{"formula": "AuCu3-type Pd3La", "xc": "PET-OMat-S (machine-learned potential)", "formation energy [eV atom⁻¹]": -0.81}
{"formula": "HfZr2N3", "sg": "P-3m1, #164", "xc": "r2SCAN", "formation energy [eV atom⁻¹]": -1.93}
{"formula": "Zr3Fe3SnSi5", "sg": "Immm", "xc": "PBE", "formation energy [eV atom⁻¹]": -0.60}
{"formula": "Al4P3Sb", "sg": "Amm2, #38", "xc": "MACE-MPA-0 (machine-learned potential)", "formation energy [eV atom⁻¹]": -0.46}
{"formula": "Tl2BrI", "sg": "P4/mmm", "xc": "PBE", "formation energy [eV atom⁻¹]": -0.81}
{"formula": "ZrSi5C3Ge3", "sg": "P3m1, #156", "xc": "PBE", "remark": "doubtful: it includes the strain energy of another functional's geometry", "formation energy [eV atom⁻¹]": 0.14}
{"formula": "YInZr2N4", "sg": "Cmmm", "xc": "PET-OMat-S (machine-learned potential)", "formation energy [eV atom⁻¹]": -1.19}
{"formula": "SnMn3C", "sg": "R-3m, #166", "xc": "LDA", "remark": "doubtful: it includes the strain energy of another functional's geometry", "formation energy [eV atom⁻¹]": -0.02}
{"formula": "LiTl2SbI6", "sg": "Fm-3m, #225", "xc": "PET-OMat-S (machine-learned potential)", "formation energy [eV atom⁻¹]": -0.69}
{"formula": "Sn2PbBaO6", "sg": "P4/mmm, #123", "xc": "PBEsol", "formation energy [eV atom⁻¹]": -1.88}
{"formula": "SnSrNa2O4", "sg": "P-6m2, #187", "xc": "MACE-MPA-0 (machine-learned potential)", "formation energy [eV atom⁻¹]": -1.87}
{"formula": "WTiSi", "sg": "P-62m, #189", "xc": "r2SCAN", "remark": "doubtful: it includes the strain energy of another functional's geometry", "formation energy [eV atom⁻¹]": -0.48}